With PBEsol on rescaled r²SCAN geometries, we obtain for He trapped at a vacancy in Mo (Im-3m) (vacancies in equilibrium, under 1 bar of He, if no compound forms) (remark: not checked against measurements) a log10 of the solubility in He atoms per host atom (100 °C) of -68.4, a log10 of the solubility in He atoms per host atom (400 °C) of -40.6 and a log10 of the solubility in He atoms per host atom (800 °C) of -27.7.
With r²SCAN+rVV10 on rescaled r²SCAN geometries, we obtain for a He_{i} center in copper (Fm-3m, no. 225) (helium pressure of 1 bar, provided no compound is formed) (remark: not checked against measurements) a log10 of the solubility in He atoms per host atom (100 °C) of -63.8, a log10 of the solubility in He atoms per host atom (400 °C) of -37.9 and a log10 of the solubility in He atoms per host atom (800 °C) of -25.8.
Calculations on He bound to a monovacancy in nickel (Fm-3m, no. 225) (ferromagnetic, vacancies in equilibrium, under 1 bar of He, if no compound forms) with r²SCAN on rescaled RPBE geometries (remark: not checked against measurements; this functional tends to overestimate metals' moments) yield a log10 of the solubility in He atoms per host atom (100 °C) of -53.5, a log10 of the solubility in He atoms per host atom (400 °C) of -32.3 and a log10 of the solubility in He atoms per host atom (800 °C) of -22.5.